Calculated properties

| crystal | space group | functional | result | observed |
|---|---|---|---|---|
| MgAl2Te4 | P-3m1, No. 164 | DFT (r2SCAN) | volumetric mass density 4.37 g/cm³; formation energy with respect to competing phases 37 meV/atom; cohesive energy 3.25 eV per atom | - |
| Sr2Ca3PbS6 | C2/m, No. 12 | r2SCAN+rVV10 | volumetric mass density 3.87 g/cm³; formation energy with respect to competing phases 18 meV/atom; cohesive energy 4.84 eV per atom | - |
| MnTiN2 | Pna21, No. 33 | DFT (r2SCAN) | volumetric mass density 4.44 g/cm³; formation energy with respect to competing phases 51 meV/atom; cohesive energy 5.59 eV per atom | - |
| MnTi2O6 | Pbcn | r2SCAN+U | volumetric mass density 4.61 g/cm³; formation energy with respect to competing phases 22 meV/atom | - |
| Ac4FeAl3O12 | R-3m, No. 166 | r2SCAN+U | volumetric mass density 8.71 g/cm³; formation energy with respect to competing phases 7 meV/atom | - |
| Hf5Pb2C3 | I4/mmm, No. 139 | DFT (r2SCAN) | volumetric mass density 12.36 g/cm³; cohesive energy 6.65 eV per atom; density of states at the Fermi energy 0.685 per eV per atom | - |
| MgRuAl2 | Fm-3m, No. 225 | DFT (r2SCAN) | volumetric mass density 5.05 g/cm³; formation energy with respect to competing phases 259 meV/atom; cohesive energy 4.11 eV per atom; density of states at the Fermi energy 0.57 per eV per atom | - |
| Ti6RhGa | P-6m2, No. 187 | DFT (r2SCAN) | volumetric mass density 5.88 g/cm³; formation energy with respect to competing phases 125 meV/atom; cohesive energy 4.85 eV per atom; density of states at the Fermi energy 0.82 per eV per atom | - |
| Cu2ReCl6 | Pnn2 | r2SCAN+rVV10 | volumetric mass density 4.51 g/cm³; cohesive energy 3.48 eV per atom | - |
| Th5AgIn2 | I4/mcm, No. 140 | DFT (r2SCAN) | volumetric mass density 10.50 g/cm³; formation energy with respect to competing phases 86 meV/atom; cohesive energy 4.83 eV per atom; density of states at the Fermi energy 1.18 per eV per atom | - |
| Ti2Hg2N | R-3m, No. 166 | DFT (r2SCAN) | volumetric mass density 10.48 g/cm³; formation energy with respect to competing phases 21 meV/atom; cohesive energy 3.91 eV per atom; density of states at the Fermi energy 0.50 per eV per atom | - |
| Zr3In2C2Bi2 | R-3m, No. 166 | r2SCAN+rVV10 | volumetric mass density 8.13 g/cm³; formation energy with respect to competing phases 43 meV/atom; cohesive energy 5.46 eV per atom; density of states at the Fermi energy 0.38 per eV per atom | - |
| Cs2SiSb2 | Ibam | r2SCAN+rVV10 | volumetric mass density 4.23 g/cm³; formation energy with respect to competing phases 42 meV/atom; cohesive energy 2.84 eV per atom | - |
| Cs2LiMgAsSe | C2/m, No. 12 | optB86b-vdW | volumetric mass density 4.20 g/cm³; formation energy with respect to competing phases 42 meV/atom | - |
| Ba2TiO4 | Fmm2 | DFT (r2SCAN) | volumetric mass density 5.96 g/cm³; formation energy with respect to competing phases 15 meV/atom; cohesive energy 6.15 eV per atom | Ba2TiO4 (P21/c): density 5.3 g/cm³ (pycnometric) |
| CsAgTe | Pmma, No. 51 | DFT (r2SCAN) | volumetric mass density 4.92 g/cm³; formation energy with respect to competing phases 30 meV/atom; cohesive energy 2.70 eV per atom | - |
| Hf3Pd4As4 | Pm, No. 6 | DFT (r2SCAN) | volumetric mass density 10.61 g/cm³; formation energy with respect to competing phases -14 meV/atom; cohesive energy 5.12 eV per atom; density of states at the Fermi energy 0.08 per eV per atom | - |
| Co15Ni3Pb | P-3 | DFT (r2SCAN) | volumetric mass density 9.14 g/cm³; formation energy with respect to competing phases 69 meV/atom; cohesive energy 4.56 eV per atom; density of states at the Fermi energy 0.82 per eV per atom | - |
| RbInHfO4 | P21/m, No. 11 | DFT (r2SCAN) | volumetric mass density 6.03 g/cm³ | - |
| LaRhSe3 | Pnma | r2SCAN+rVV10 | volumetric mass density 7.23 g/cm³; formation energy with respect to competing phases -2 meV/atom; cohesive energy 5.05 eV per atom | - |
| perovskite PrScO3 | - | DFT (r2SCAN) | volumetric mass density 5.91 g/cm³; formation energy with respect to competing phases -60 meV/atom | density 5.965 g/cm³ (perovskite, from unit-cell volume) |
| MoP2 | Pm | DFT (r2SCAN) | volumetric mass density 5.17 g/cm³; formation energy with respect to competing phases 168 meV/atom; cohesive energy 4.52 eV per atom; density of states at the Fermi energy 0.21 per eV per atom | - |
| SiTe2 | P-3m1, No. 164 | vdW-DF-cx | volumetric mass density 5.85 g/cm³; formation energy with respect to competing phases 44 meV/atom; density of states at the Fermi energy 0.55 per eV per atom | SiTe2 (CdI2 type, P-3m1): density 4.39 g/cm³ (pycnometry) |
| La2Mo3O12 | C2/c | DFT (r2SCAN) | volumetric mass density 4.87 g/cm³; formation energy with respect to competing phases -7 meV/atom; cohesive energy 6.20 eV per atom | density 4.77 g/cm³ (given as specific gravity) |